| Crystal | Space group | Case | Method | Volume [Å³/atom] |
|---|---|---|---|---|
| HfSnO4 | P4/mmm | at 4 GPa | PET-OMat-S+D3(BJ) (machine-learned potential) | 10.8 |
| hexagonal Co6Ge6Ti | No. 191 | -3% (0001) biaxial strain | MACE-MPA-0 (machine-learned potential) | 12.6 |
| Hf2SSe3 | P3m1 | +2% biaxial strain in the (0001) plane | PBE+D3(BJ) | 24.3 |
| rhombohedral ordered In0.8Ga0.2P0.4As0.6 | No. 160 | - | GGA-PBE | 27.5 |